Simulation summary

SCAN+rVV10 gives a neutral missing oxygen atom (v_O) (next to 2 Zr) in Ba3Zr2TaO9 (barium zirconium tantalum oxide) (space group #164) (30-atom cell) a DOS near E_F (about ±0.4 eV) of 0.239 states/eV per atom.

r2SCAN+rVV10 predicts that an isolated sheet of PtSe2 (platinum selenide) (space group #166) (1 layer) has a cleavage energy E_cl of 0.34 J m-2.

DFT (PBEsol) predicts that a film, in (001) orientation, of CaIn2Ir4Ge4 (calcium indium iridium germanide) (about 13 Å thick (on the ordered crystal's own axes), with Pb for the outermost Ge) has a ⟨d_NN⟩ of 2.544 angstrom, a thickness between the outermost atoms of 13.14 angstrom and a nearest-neighbour separation between a substitutional atom and the host film of 2.809 angstrom.

r2SCAN meta-GGA predicts that an indium dopant on a tin site (In_Sn) in Heusler SnRu2Zr (1 in 8) has an a of 6.436 angstrom, a ⟨d⟩ from the doped site to its 8 NNs of 2.804 angstrom and a lattice volume change on a per-atom basis of 0.099 %.

PET-OMat-S (machine-learned potential) gives the neutral carbon interstitial (C_i) in Nb5Ga2Sb (niobium gallium antimonide) (space group #140) (32-atom cell, from the pure elements) a formation energy E_f of 0.61 eV.

OFR2 predicts that K substituting for Ba (site 1 of 2) in Ba3Fe2ZnO9 (space group P-3m1) (1 in 6) (remark: doubtful: it includes the strain energy of another functional's geometry) has a substitutional energy of 4.43 eV.

HSE12s predicts that the (100) surface of Cs2PtH4 (space group P42/mnm) (12.2 Å film) has a calculated smallest valence-to-conduction band gap at the same k-point of 3.965 eV.

DFT (PBEsol) gives Cd8S3O2SeTe2 (space group #25) an E_form of -0.55 eV/atom.

rVV10 predicts that a neutral missing bromine atom (v_Br) (site 3 of 4) in MoBr3 (molybdenum bromide) (space group #59) (32-atom cell) has a calculated maximum gap around the Fermi energy of 0.577 eV and a calculated gap between the highest occupied and lowest unoccupied levels of 0.444 eV.

HSE06 hybrid DFT predicts that a neutral missing tin atom (v_Sn) in SnHgAg2S3Te (space group #8) (32-atom cell) has a calculated maximum gap around the Fermi energy of 1.044 eV and a calculated gap between the highest occupied and lowest unoccupied levels of 1.044 eV.

DFT (PBEsol) predicts that the (001) surface of TaRhP (space group Pnma) (10.7 Å film) has an E_surf of 2.45 J m-2.

HSE06 hybrid DFT predicts that the (001) surface of Ca2MgO3 (calcium magnesium oxide) (space group #71) (19.5 Å film) has a calculated electronic band gap of 3.12 eV.